Compound & Space group & Method & G [GPa] & E [GPa] \\
\hline
Ag1 S3 U1 & R3c, rhombohedral & r²SCAN & 18 & 49 \\
Ba2 O5 Sc2 & Pbam, orthorhombic & r²SCAN & 54 & 138 \\